First-principles data

La₄Ir₂Au in Pnma, orthorhombic / DFT (r2SCAN) / nearest neighbours (La–Ir): 2.84 Å / nearest neighbours (La–Au): 3.30 Å
Ca₄Al₆O₁₂Te in I4̄3m, cubic / DFT (r2SCAN) / electron effective mass: 0.40 m_e